Calculated properties

crystal	space group	system	theory	remark	substitution energy [eV]
D022 VAl3	I4/mmm	Pd substituting for Al (site 1 of 2), 1 in 27	GGA-PBEsol	-	0.11
CuAg₃Co₃Ir	P4̄m2	Rh-for-Ir substitution, 1-in-4 replacement	r²SCAN	doubtful: it includes the strain energy of another functional's geometry	-0.48
RhScLiSb	F4̄3m	Ru-for-Rh substitution, 1-in-8 replacement	vdW-DF-cx	doubtful: it includes the strain energy of another functional's geometry	1.11
Pt₃Zr₂Se₁₀	P3̄m1	As-for-Se substitution (site 4 of 5), 1-in-30 replacement	rVV10	-	1.51
Sn₇Ru₂La₃	P2/m	Sb-for-Sn substitution (site 3 of 4), 1-in-14 replacement	r2SCAN+SOC	doubtful: it includes the strain energy of another functional's geometry	-0.28
Pt₃Ta₂S₂Se₈	P1̄	Bi-for-Ta substitution, 1-in-4 replacement	r2SCAN+rVV10	doubtful: it includes the strain energy of another functional's geometry	2.53
Ge₇C	Pm	Ga-for-Ge substitution (site 3 of 7), 1-in-28 replacement	GGA-PBEsol	-	-0.06
Sn₆Nb₆Ca	P6/mmm	Ga-for-Sn substitution (site 1 of 3), 1-in-12 replacement	HSE	-	0.46
CuIrMg₄	I422	Cd-for-Mg substitution, 1-in-32 replacement	HSE	doubtful: it includes the strain energy of another functional's geometry	0.23
tetragonal SrTiO3	I4/mcm	Si substituting for O (4-fold site), 1 in 24	r2SCAN+D3(BJ)	-	11.06
GaCoMo	F4̄3m	Mn-for-Co substitution, 1-in-8 replacement	LDA	doubtful	1.04
BiPt₂Te₃	P3̄m1	In-for-Bi substitution, 1-in-6 replacement	r2SCAN+D3(BJ)+SOC	doubtful: it includes the strain energy of another functional's geometry	-0.39